crystal; case; theory; remark; quadrupole coupling eQVzz/h of ⁷³Ge [MHz]; net spin on the atom (in its Voronoi cell) [electrons]
quartz-type germania; Al_Ge–Hᵢ, charge +1, spin 1/2, about C1 symmetry, nucleus: Ge with 4 O at 1.72 to 1.83 Å, 1.83 Å from the atom with the most spin; PBEsol on HSE06 geometries; HSE06, which gave the structure, may spread the hole too far; -36.7; -0.006